DFT results

the CH2CN + O → CHCN + OH reaction with all species adsorbed on Mo(110) was studied in harmonic transition-state theory on optB88-vdW//rev-vdW-DF2 (remark: the same calculation in rev-vdW-DF2 missed its lab check on barriers), where its log10 k_fwd (s⁻¹ per site, unit coverages) at 200 °C equals -4.3, its log10 k_fwd (s⁻¹ per site, unit coverages) at 300 °C equals -1.3, its log10 k_fwd (s⁻¹ per site, unit coverages) at 400 °C equals 0.9 and its log10 of the reverse rate constant in s⁻¹ at 300 °C, per site at unit coverages equals 6.5. the reaction SiHCH2CHCH2* → SiCH2CHCH2* + H* on Si-terminated PtSi(011) (axes b < a < c) was studied in rev-vdW-DF2 (remark: not checked against measurements), where its energy change of the surface reaction, each species adsorbed on its own equals -0.26 eV. the reaction Co(CO)(NO)* → Co(CO)* + NO* on Al/Co-terminated CoAl(110) was studied in harmonic transition-state theory on rev-vdW-DF2 (remark: this method missed its lab check on barriers; the saddle has no imaginary mode on a rigid slab), where its log10(kf/s⁻¹) at 200 °C equals 7.1, its log10(kf/s⁻¹) at 300 °C equals 8.1, its log10(kf/s⁻¹) at 400 °C equals 8.8 and its log10 of the reverse rate constant in s⁻¹ at 300 °C, per site at unit coverages equals 10.9. Within r2SCAN, an O atom (bonded to 2 Ga and 2 Zn; 3.08 Å from the defect) at an O vacancy holding one H (charge +1; as H on metal; the missing O was bonded to 1 Ga and 3 Zn; nearest metals Zn at 1.5 Å, Zn at 2.1 Å, Zn at 2.1 Å, Ga at 2.4 Å and Zn at 3.4 Å) in amorphous GaZnO_x (Ga/Zn = 1/5) (remark: such values missed their lab check; a learned potential made the glass; the sign means little, as η is near 1) is found to have a nuclear quadrupole coupling constant C_Q of ¹⁷O of -2.57 MHz and a quadrupolar asymmetry of 0.95. Within LAK on r²SCAN geometries, a Zn atom (bonded to 4 O and 1 H; to 5 O without the defect; 1.83 Å from the defect) at an O vacancy holding two H (charge +2; as one H on metal and a hydroxyl; the missing O was bonded to 1 In, 1 Ga and 1 Zn; nearest metals Zn at 1.9 Å, Ga at 2.0 Å, In at 2.5 Å, Ga at 2.7 Å and Ga at 3.1 Å) in amorphous InGaZnO4 (remark: such values missed their lab check; a learned potential made the glass) is found to have a ⁶⁷Zn quadrupolar coupling constant C_Q of -22.3 MHz. Within r2SCAN, an O atom (bonded to 2 In and 2 Zn; 3.28 Å from the defect) at an O vacancy (charge +2; the missing O was bonded to 1 Ga and 2 Zn; nearest metals Zn at 2.0 Å, Ga at 2.1 Å, Zn at 2.3 Å, In at 3.5 Å and Ga at 3.6 Å) in amorphous In-Ga-Zn-O (In:Ga:Zn = 4:2:3) (remark: not checked against measurements; a learned potential made the glass; without the cell's charged background, about 0.2 eV higher per unit of positive charge; with the core hole its sign may differ) is found to have an O 1s XPS binding energy shift (initial-state approximation) referenced to the mean of all O sites in the defect-free film of -0.11 eV and a change in the atom's initial-state O 1s binding energy on introducing the defect of 0.42 eV. Within ωB97M-V//ωB97X-D3(BJ), the gas-phase dissociative ionization e⁻ + SiMeI → SiMe⁺ + I + 2 e⁻ (remark: not checked against measurements) is found to have a thermodynamic energy threshold E_thr at 0 K of 9.85 eV. Within transition-state theory on r²SCAN+rVV10, the reaction [C2H5O]* + Hf(MeCp)2Me(OMe) → Me* + [C2H5O]Hf(MeCp)2(OMe) (Hf(MeCp)2Me(OMe) = methoxo(methyl)bis(methylcyclopentadienyl)hafnium) at a full inhibitor layer of ethanol (bound by EtOH → C2H5O* + ½ H2; 4.7 per nm²), less one molecule per cell, on bare Cu(111) surface (at a gas pressure of 10 Pa, in a 1.48 nm² simulation cell) (remark: not checked against measurements; with estimated vibrations) is found to have an Arrhenius-form activation energy for release of the gaseous product from the surface at 250 °C of 0.88 eV, a log10 of the prefactor of desorption of the gaseous product in s⁻¹ at 250 °C of 20.1 and a lg(k_des/s⁻¹) for gaseous product desorption, T = 250 °C of 11.5.